First-principles data

When TaWMo$_2$Se$_8$ (P$\bar{6}$m2, no. 187) (+1.5% isotropic strain within the (0001) plane) is calculated with rev-vdW-DF2, the average DOS within approximately ±0.4 eV of the Fermi level is 0.216 states/eV per atom, the E$_{strained}$ − E$_{unstrained}$ is 5.948 meV atom⁻¹ and the mean in-plane normal stress in the tension-positive convention is 3.046 GPa. We ran BLYP on Ba$_2$CdO$_3$ (Pnma, no. 62) and found that its average volume per atom is 19.5 Å³ per atom.